First-principles data

* GaNi$_{5}$As (P4/mmm), Co$_\text{As}$, 1 out of 4: r²SCAN+rVV10 density of states within about 0.4 eV of the Fermi level 0.684 states/eV per atom, spin polarisation near the Fermi level -30.84 %, net spin moment of the cell 4.623 μB, largest spin moment on one atom 2.166 μB
* Sn$_{4}$CuNi$_{2}$ (R$\bar{3}$m), (10$\bar{1}$1) facet, 10.7 Å slab: LDA density of states within about 0.2 eV of the Fermi level 0.397 states/eV per atom
* AlPd$_{5}$Y (P4/mmm), Ni$_\text{Pd}$ (12-fold site), 1 out of 20: HSE06 density of states within about 0.4 eV of the Fermi level 0.251 states/eV per atom
* Zn$_{2}$Au$_{2}$Sr (Cmme), Ga$_\text{Zn}$ (4-fold site), 1 out of 12: WC density of states within about 0.4 eV of the Fermi level 0.418 states/eV per atom
* mitrofanovite Pt3Te4 (R-3m), I substituting for Te (site 1 of 2), 1 in 16: r²SCAN+D3(BJ)-ATM substitution energy 0.46 eV
* Co2Pd3Ni4 (C2/m), (001) surface, 16.5 Å film: PBEsol net magnetic moment 0.85 μB/atom
* MnFeCo2Ni4 (P-4m2), Li substituting for Mn, 1 in 4: MACE-MPA-0 (machine-learned potential) substitution energy 0.61 eV
* Rb3KS2 (P-4m2): SCAN0 computed widest gap near the Fermi level 3.735 eV, computed gap between filled and empty levels 3.735 eV
* boron monoselenide (P$\bar{3}$m1), 2D sheet, thickness 1 layer: LDA computed smallest direct gap 3.317 eV
* Al$_{3}$RuNb$_{2}$ (P6$_{3}$/mmc), (10$\bar{1}$0) facet, 4.5 Å slab: MGGAC density of states within about 0.2 eV of the Fermi level 0.454 states/eV per atom
* Zn$_{4}$CdSe$_{2}$Te$_{3}$ (Cm), (010) facet, 8.5 Å slab: vdW-DF2 (remark: doubtful: it includes the strain energy of another functional's geometry) surface energy 0.29 J/m2
* ZnBeSeTe (Pmm2), neutral V$_\text{Te}$, periodic cell with 32 atoms: optPBE-vdW computed widest gap near the Fermi level 1.688 eV, computed gap between filled and empty levels 1.688 eV
* AlNiPtMg (F$\bar{4}$3m): SevenNet-0 (machine-learned potential) formation energy -0.72 eV/atom
* purple plague (AuAl2) (Fm-3m), Na substituting for Al, 3.12% Na: r²SCAN+SOC (remark: doubtful) density of states within about 0.4 eV of the Fermi level 0.313 states/eV per atom
* cubic antiperovskite Ca$_{3}$GeO (Pm$\bar{3}$m): LDA bulk modulus 71 GPa
* Sb$_{8}$TeSe$_{2}$ (C2/m): rev-vdW-DF2 volume 30.1 Å³/atom